Simulation summary

DD-r²SCAN predicts that the zinc–fluorine complex (Zn_Si–F_i) in Si (lowest formation energy configuration for each q) has a lowest of the three principal elastic dipole components, charge -1, Fermi level pinned to the VBM (positive = lattice dilation) of 5.8 eV, a middle principal elastic dipole moment at charge -1, Fermi level at VBM (sign convention: positive expands the crystal) of 6.3 eV and a largest elastic dipole eigenvalue at charge -1, Fermi energy at the valence-band maximum (positive if the lattice expands) of 15.4 eV.

r2SCAN meta-GGA predicts that an H atom (neighbours Ga at 1.55 Å (which has 4 O); nearest O at 2.52 and 2.56 Å) at an O vacancy with one H 3.0 Å away (charge 0; as H on metal; the missing O was bonded to 3 Ga; the metals nearest to the vacant site are Ga at 1.2 Å, Ga at 1.8 Å, Ga at 2.5 Å, Ga at 3.1 Å and Ga at 3.2 Å) in amorphous Ga2O3 (a-Ga2O3) (remark: not checked against measurements; a learned potential made the glass; this form is never the stable one in HSE06) has a Fermi contact term of the ¹H hyperfine interaction of 19.1 MHz, a principal value of A(¹H) with the smallest magnitude of 16.8 MHz, a principal hyperfine parameter A_ii of ¹H (second largest in magnitude) of 18.1 MHz and a largest-magnitude principal value of the ¹H hyperfine tensor of 22.3 MHz.

LDA on rescaled PBEsol geometries predicts that the (553) surface plane of Ni (Fm-3m) (off-cut from (111), not reconstructed) (remark: not checked against measurements) has a γ_surf of 2.76 J/m2. When Ni (Fm-3m) is measured, the mean surface energy is 2.28 J/m².

RPBE//rev-vdW-DF2 predicts that the reaction AlH(N(CH3)2)* → Al(N(CH3)2)* + H* on Al/Cu-terminated θ-CuAl2(101) has an activation barrier relative to the adsorbed reactant of 0.63 eV.